First-principles data

With DFT-HSE06, we obtain for a neutral Sb-on-Mg antisite (site 2 of 5) in Mg15Sb in P-6m2 (48-atom cell) a DOS within ~0.4 eV of E_F of 0.363 states/eV per atom.

With DFT-r2SCAN, we obtain for the (11-20) surface of Pt3Ni4 in R3m (6.6 Å film) a nearest-neighbor distance averaged over all atoms of 2.469 angstrom, a separation of the film's two opposite outermost atomic planes of 5.382 angstrom and a shortest interatomic distance of 2.295 angstrom.

Calculations on the (010) surface plane of Al2Ga2NP3 in Cm, monoclinic (7.3 Å thick film) with TASK yield a calculated electronic band gap of 2.4 eV.

Calculations on zirconium at the barium position in BiBa4Se2 in I4_1/amd, tetragonal (substituted fraction x = 1/16) with DFT-r2SCAN yield a length of lattice vector c of 10.37 angstrom, a ⟨d_NN⟩ (dopant site, 6-fold coordination) of 3.156 angstrom and a relative variation of the volume per atom of -2.943 %.